Formula; Space group; Theory; Shear modulus (Hill average) [GPa]; Young's modulus (Hill average) [GPa]; Highest zone-centre vibration of the computed cell [cm⁻¹]; Poisson's ratio (Hill average); Longitudinal speed of sound in a polycrystal [km/s]; Transverse speed of sound in a polycrystal [km/s]
CdMgSi2P4; I-4; PET-OMat-S (machine-learned potential); 35.86; 92.37; 461.6; 0.288; 6.264; 3.417